DFT results

Within r2SCAN molecular dynamics, the recoil ejection of HfF from the surface of reconstructed bare m-HfO₂ (001), with O swapped for 2 F at 11.4 nm⁻² (one trajectory at a recoil energy of 22.13 eV, collective outward-normal kick to HfF including bridging ligands, 3 Hf-O, 3 Hf-F and 1 F-Hf surface bonds, Hf 1.41 Å below the highest atom, 1.06 nm² cell, 0 K, departing species defined as the kicked atoms and any ligands hanging on them, excluding any that split off) (remark: may be off, as the trajectory didn't conserve energy well) is found to have a normal-component kinetic energy of the leaving fragment at 117.57 fs of 4.01 eV, a normal-component kinetic energy of the leaving fragment at 142.71 fs of 4.24 eV, a normal-component kinetic energy of the leaving fragment at 169.12 fs of 2.45 eV, a normal-component kinetic energy of the leaving fragment at 202.34 fs of 2.26 eV, a normal-component kinetic energy of the leaving fragment at 242 fs of 2.03 eV and a normal-component kinetic energy of the leaving fragment at 278.97 fs of 1.62 eV.